DFT results

Crystal  System  Theory  Peak force opposing SiF ejection [eV/Å]  Distance risen by the SiF when the restoring force peaks [Å]  SiF exit angle relative to the normal as it clears the surface [°]  Lateral kinetic energy of SiF as it clears the surface [eV]  Rotation-vibration kinetic energy of the SiF fragment as it breaks free of the surface [eV]  Slab KE as the SiF fragment clears the surface [eV]
clean Si(100)-p(2×2) buckled-dimer surface after addition of 1.7 F atoms per nm²  recoil ejection of SiF from the surface, 8.285 eV center-of-mass recoil of SiF along the outward normal, with its Si atom 1.51 Å below the highest atom and 3 Si-Si bonds to the substrate, cell area 1.18 nm², T = 0 K, one trajectory  r2SCAN molecular dynamics  4.43  1.02  16  0.09  0.13  0.62